DFT results

## elementary step CH3CCH2* → CH2CCH2* + H* at the Hf/N-terminated (100) surface of HfN
rev-vdW-DF2 results
remark: this method missed its lab check
intrinsic activation energy of the surface step, from the adsorbed reactant: 0.89 eV

## dissociation step *Al(CH3)3 → *Al(CH3)2 + *CH3 on Cl/Mo(321) with 7.2 Cl atoms per nm² already on the surface, slab area 1.11 × 10⁻¹⁴ cm² per cell
rev-vdW-DF2 results
remark: this method missed its lab check on clean surfaces' barriers; an adsorbed state may be short-lived; the layer rearranges into a higher form than its reference, and a lower one may exist
intrinsic activation energy of the surface step, from the adsorbed reactant: 0.09 eV

## reaction Al(N(CH3)2)(dmap)* → Al(N(CH3)2)* + dmap* on Al-terminated Ni2Al3(10-11), dmap: 1-dimethylamino-2-propoxide
RPBE//rev-vdW-DF2 results
intrinsic activation energy of the surface step, from the adsorbed reactant: 1.93 eV

## the reaction Cu(iPr-amd)* → Cu(CH3CH(CH2)NC(CH3)NCH(CH3)CH3)* + H* on Al-terminated θ-CuAl2(001) precovered with 5.5 C2H5 per nm², 1.83 nm² cell, iPr-amd: N,N'-diisopropylacetamidinate
RPBE//rev-vdW-DF2 results
remark: the surface itself rearranges; the layer rearranges into a higher form than its reference, and a lower one may exist; an adsorbed state may be short-lived; the reactant is unbound in this method, so this means little
intrinsic activation energy of the surface step, from the adsorbed reactant: 2.11 eV

## reaction SiH3Cl* → SiH2Cl* + H* on Si-terminated C54-TiSi2(111) precovered with 3.9 (Cp) per nm², slab area 1.82 × 10⁻¹⁴ cm² per cell
RPBE//rev-vdW-DF2 results
remark: the layer has a lower arrangement that the search missed; the barrier may be too high, as the path starts above the reactants' lowest state; the path may rise further; only an estimate, as no saddle converged; the reactant is unbound in this method, so this means little
intrinsic activation energy of the surface step, from the adsorbed reactant: 1.07 eV

## reaction Co(tmeda)Cl2* → Co(CH3N(CH2)CH2CH2N(CH3)CH3)Cl2* + H* on Si-terminated CoSi2(111) precovered with 5.4 CH3 per nm², 1.49 nm² cell, tmeda: tetramethylethylenediamine
r2SCAN+rVV10//rev-vdW-DF2 results
remark: the same calculation in rev-vdW-DF2 missed its lab check on clean surfaces' barriers; the surface itself rearranges
intrinsic activation energy of the surface step, from the adsorbed reactant: 1.24 eV
difference in gas-referenced transition-state energy between the covered and clean surfaces (covered − clean): 0.45 eV

## reaction Si2H6* → 2 SiH3* on Ni/Si-terminated NiSi(111) precovered with 1.9 acac per nm², 1.54 nm² cell, acac: acetylacetonate
RPBE//rev-vdW-DF2 results
remark: the path may rise further; only an estimate, as no saddle converged; the reactant is unbound in this method, so this means little
intrinsic activation energy of the surface step, from the adsorbed reactant: 0.89 eV

## reaction Ti(N(CH3)2)2Cl2* → Ti(CH3NCH2)(N(CH3)2)Cl2* + H* on Al-terminated Al3Ti(110) precovered with 17.1 H per nm², slab area 1.4 × 10⁻¹⁴ cm² per cell
r2SCAN+rVV10//rev-vdW-DF2 results
remark: the same calculation in rev-vdW-DF2 missed its lab check on clean surfaces' barriers; the layer rearranges into a higher form than its reference, and a lower one may exist; the barrier may be far too high, as the path may not begin at the reactant's lowest pose; the search may have missed a lower arrangement of the layer; the barrier may be too low, as DFT didn't follow the whole path
intrinsic activation energy of the surface step, from the adsorbed reactant: 1.37 eV